Calculated properties

formula & space group & case & theory & computed E$_{gap}$ [eV] \\
\hline
Ca2Rh3P & R-3m & - & PBEsol+SOC & 0.00 \\
SnI3Br & Pmn21 & - & HSE06+D3(BJ) & 2.90 \\
Cs$_3$I$_2$ORb & #71 & under biaxial strain of +2% in the (001) plane, other dimensions fixed & PBE0 & 2.73 \\
Ac$_4$GeI$_4$Si & #10 & -1.2% equibiaxial strain in (001) & rev-vdW-DF2 & 0.28 \\
intermetallic BaRhIrSn$_2$ & #119 & -1.2% equibiaxial strain in (100) & optB88-vdW & 0.00 \\
Ca5MgTe5S & Cm & +1.5% biaxial strain in the (100) plane & r2SCAN+rVV10 & 1.95 \\
niobium chromium germanide NbCr$_6$Ge$_6$ & #191 & - & SCAN & 0.00 \\
NPuTe & #129 & - & HSE12 & 0.00 \\